crystal	space group	case	method	remark	result
diamond cubic silicon	Fd-3m	substitutional potassium (K$_{Si}$)	DD-RSH-CAM	not converged with the cell's size	transition level above valence band (0/-1) 0.85 eV; transition level below conduction band (0/-1) 0.24 eV
amorphous SiO$_{2}$ film surface with an areal OH density of 4.1/nm²	-	reaction O-H* + MoO2Cl2 → O-MoO2Cl* + HCl at a full inhibitor layer of butylphosphonic acid (bound by BuPO3H2 + OH* → PC4H10O3* + H2O; 3.4 per nm²), supercell area 1.45 nm², p$_{gas}$ = 10 Pa	transition-state theory on optB88-vdW//r2SCAN+rVV10	not checked against measurements; an unconfirmed saddle; one patch of a glass that a learned potential made; the separated products may be too high; the slab has a lower form; with estimated vibrations	log10 of the net rate per site in s⁻¹, ignoring competing reactions (250 °C) -12.0; log10 of the net rate per site in s⁻¹, ignoring competing reactions (400 °C) -9.4; log10 of the net rate per site in s⁻¹, ignoring competing reactions (550 °C) -7.7
dissociative electron attachment to gas-phase MoF$_{2}$(NH$_{2}$) forming NH$_{2}$⁻ and MoF$_{2}$	-	-	ωB97M-V//ωB97X-D3(BJ)	not checked against measurements	thermochemical threshold energy at 0 K 3.08 eV
dissociation of adsorbed Al(CH$_{3}$)$_{2}$F into Al(CH$_{3}$)$_{2}$* and F* on Al-terminated Al$_{3}$Ti(110)	-	-	harmonic transition-state theory on rev-vdW-DF2	this method missed its lab check on barriers; further bonds break past the saddle	log10 of the forward rate constant in s⁻¹ (200 °C) 6.4; log10 of the forward rate constant in s⁻¹ (300 °C) 7.6; log10 of the forward rate constant in s⁻¹ (400 °C) 8.4; log10 of the backward rate constant in s⁻¹ (300 °C, per site at unit coverages) 10.5; log10 of the reaction probability per collision from the gas (300 °C) 0.0